compound	system	functional	remark	result
O_i near Al$_{2}$O$_{3}$/As-terminated In$_{0.5}$Ga$_{0.5}$As(001)	8.6 Å into the In0.5Ga0.5As from interface 1, the upper As-terminated (001) face of In0.5Ga0.5As against Al2O3, bonded to 1 As + 1 Ga at charge 0, bonded to 2 Ga + 2 In at charge -2	HISS	one site in one model; one charge is only metastable; its depth differs with its charge; the same calculation in HSE06 missed its lab check	transition level above valence band of In0.5Ga0.5As (0/-2) 1.34 eV
substitutional Ga on the As site near the interface of In$_{0.5}$Ga$_{0.5}$As grown pseudomorphically on InP(001)	9.6 Å into the In0.5Ga0.5As from interface 2, at a site bonded to 2 Ga + 2 In	HISS	one site in one model; the same calculation in HSE06 missed its lab check	transition level above valence band of In0.5Ga0.5As (0/-1) 0.55 eV